Calculated properties

Calculations on the reaction Al(CH3CH(CH2)CH3)2(iPr-amd)* → Al(CH3CH(CH2)CH3)2* + iPr-amd* on Al-terminated θ-CuAl2(001) (iPr-amd: N,N'-diisopropylacetamidinate) with rev-vdW-DF2 yield a dTS(Al-N), breaking bond of 2.56 Å, a ν_imag of the transition state (magnitude, slab frozen) of 48 1/cm and a ZPE(TS) − ZPE(reactant state) of 0.02 eV.